{"formula": "Mo(110), with half a layer of O in threefold hollows (2×1)", "case": "surface Mo atom (bonded to O and 10 Mo, and to N of the adsorbate; 0.9 Å below the adsorbate-free surface's top heavy atom) beside reacted Ta(NMe2)5 (split into C8H24N4Ta (on Mo and O) and C2H6N (on Mo)), coverage 0.89 per nm²", "xc": "RPBE ΔSCF on r2SCAN+rVV10 geometries", "remark": "its lab check passed, but had no case like this; other products may be lower", "binding energy of the Mo 3d5/2 photoemission line (zero at the Fermi level, calibrated using one measured line) [eV]": 228.10, "ΔBE(Mo 3d5/2) vs. the substrate peak [eV]": 0.21}